Compound, Case, Theory, Remark, O 1s core-electron binding energy (CEBE) from the adsorbate-free substrate's vacuum level on a scale anchored to one measured line [eV], O 1s binding energy shift relative to the substrate peak [eV]
OH-terminated α-cristobalite SiO2(101) bearing 4.9 single Si–OH groups per square nanometer, "surface O atom (bonded to H, and to C of the adsorbate; accepting an H bond from O, donating an H bond to O; 1.3 Å above the adsorbate-free surface's top heavy atom) beside reacted COF2 (turned into CHF2O2 (with OH from the slab, on Si)), adsorption density 0.61 nm⁻²", HSE06 ΔSCF on r²SCAN+rVV10 geometries, "its lab check passed, but had no case like this; other products may be lower", 539.42, 1.47